Simulation summary

| compound | system | method | remark | result |
|---|---|---|---|---|
| gaseous Mo(CO)(N2)⁻ | quartet, anion of: carbonyl(dinitrogen)molybdenum | ωB97M-V//ωB97X-D3(BJ) | a ground state's spin is unsure; spin-contaminated | relative electronic energy of the sextet (quartet = 0) 0.23 eV |
| gaseous RuCl(OH)⁺ | quartet, cation of: chloro(hydroxo)ruthenium | ωB97M-V//ωB97X-D3(BJ) | - | relative electronic energy of the sextet (quartet = 0) 0.41 eV |
| gaseous CoO2 | name: cobalt dioxide | r2SCAN-D4//ωB97X-D3(BJ) | a ground state's spin is unsure | relative electronic energy of the sextet (quartet = 0) 0.32 eV |
| gaseous OsI | name: osmium monoiodide | PBE0-D3(BJ)//ωB97X-D3(BJ) | - | relative electronic energy of the sextet (quartet = 0) 0.14 eV |
| gaseous RuCl2Br | name: bromodichlororuthenium | PBE0-D3(BJ)//ωB97X-D3(BJ) | - | relative electronic energy of the sextet (quartet = 0) 0.31 eV; change in electronic energy from quartet to doublet 0.52 eV |
| gaseous CoO(OH)⁺ | quartet, cation of: hydroxooxocobalt | r2SCAN-D4//ωB97X-D3(BJ) | a ground state's spin is unsure | relative electronic energy of the sextet (quartet = 0) 0.07 eV |
| gaseous WCl2⁻ | quartet, anion of: tungsten dichloride | r2SCAN-D4//ωB97X-D3(BJ) | a ground state's spin is unsure | relative electronic energy of the sextet (quartet = 0) -0.41 eV |
| gaseous W(NH2) | name: amidotungsten | r2SCAN-D4//ωB97X-D3(BJ) | a ground state's spin is unsure | relative electronic energy of the sextet (quartet = 0) -0.19 eV |